DFT-r2SCAN run on Hf2N2Se (P-3m1) finished: volume = 15.0 Å³/atom
DFT-r2SCAN run on Pt13B2 (P-1) finished: mean Bader charge (Pt) = -0.10 e, mean Bader charge (B) = 0.64 e